DFT results

crystal & symmetry & case & functional & remark & result \\
\hline
(110)-oriented Sc$_{2}$NiIn surface & P4/mmm, tetragonal & 11.2 Å thin film & HSE06 & - & density of states N(E) averaged over approximately E$_{F}$ ± 0.2 eV 0.512 states/eV per atom \\
LaBiO$_{2}$IBr & Imm2, orthorhombic & - & sX-LDA & - & median energy of optical excitations 6.492 eV \\
La$_{8}$SnBi$_{4}$Te$_{3}$ & R$\bar{3}$m, rhombohedral & Sb$_{Bi}$ (site 1 of 2), 1 of 8 replaced & r2SCAN & - & cell parameter a 9.328 Å; c-axis lattice parameter 22.80 Å; average distance from the dopant site to its 6 nearest neighbors 3.308 Å; change in cell volume per atom -0.267 % \\
Sc2GeTe & R3m & (11-20) surface, 9.9 Å film & PBEsol & - & average nearest-neighbor distance ⟨d$_{NN}$⟩ 2.687 Å; slab thickness d between the centres of the outermost atoms 8.237 Å; minimum distance between any two atoms 2.555 Å \\
PtPd$_{4}$Ag$_{3}$Au & Imm2, orthorhombic & - & r2SCAN & - & density of states N(E) averaged over approximately E$_{F}$ ± 0.4 eV 0.639 states/eV per atom; energy relative to the composition-weighted average of PtPd$_{4}$Ag$_{4}$ and PtPd$_{4}$Au$_{4}$ in their I4/mmm forms -8.667 meV per atom \\
Hf2ZrS4Se2 & - & sheet & SCAN & - & electron affinity χ 5.10 eV \\
RuTlOCl$_{4}$ & - & neutral V$_{Tl}$ in a sheet, 28-atom supercell & r2SCAN & - & thickness between the outermost atoms 3.253 Å; average outward relaxation of the first-neighbor shell around the defect 0.030 Å; largest atomic shift in the host crystal 0.411 Å \\
YBiMo$_{2}$N$_{6}$ & C2/c, monoclinic & - & HSE06 & doubtful: it includes the strain energy of another functional's geometry & energy relative to the composition-weighted average of YMoN$_{3}$ and BiMoN$_{3}$ in their C2/c forms -8.835 meV per atom \\